Simulation summary

rutile TiO2 with 1 Lu for Ti and 1 F for O in 16 formula units, lowest arrangement found, stress-free, space group Cm; DD-PBE0 on r2SCAN+rVV10 geometries (remark: not checked against measurements; the rutile cell can't hold a distortion that may lower it; 4f levels left out); calculated electronic band gap 3.18 eV
wurtzite Al0.67Sc0.33N in which Hf replaces 8.33% of the cations and C replaces 8.33% of the anions, stress-free, one quasi-random Al28Sc16Hf4C4N44 cell; DFT (PBEsol) (remark: the same calculation in HSE06 missed its lab check); calculated electronic band gap (counting any defect levels) 1.99 eV
wz-AlN:Be,Ti with 4.17% Be and 4.17% Ti as percentages of all cation sites, stress-free, one quasi-random Al44Be2Ti2N48 cell, lowest unconstrained path found for polarization reversal in 48 formula units; HSE06 on r2SCAN+rVV10 geometries; calculated electronic band gap (at the transition state) 3.95 eV
tetragonal (P42/nmc) Hf0.75Zr0.25O2:Sr with Sr at a cation-site fraction of 3.12% and compensating V_O at an O-site fraction of 1.56%, stress-free, one quasi-random Hf23Zr8SrO63 cell; HSE06 on r2SCAN+rVV10 geometries (remark: not checked against measurements; the tetragonal cell is distorted, and is tetragonal only on average); calculated electronic band gap (counting any defect levels) 5.65 eV